First-principles data

1. Ti6CoPd (I4/mmm): GGA-PBEsol lowest optical-branch frequency at the BZ center (negative for an imaginary mode) 115.0 cm-1
2. Pb₇La₃ (Cmmm): r²SCAN lowest optical-branch frequency at the BZ center (negative for an imaginary mode) 27.31 cm-1
3. Fe₂S₃ (P2₁/m): GGA-PBEsol lowest optical-branch frequency at the BZ center (negative for an imaginary mode) -99.38 cm-1
4. C3H12GaN (R3m), at 4 GPa: r²SCAN+D3(BJ) lowest optical-branch frequency at the BZ center (negative for an imaginary mode) -187.8 cm-1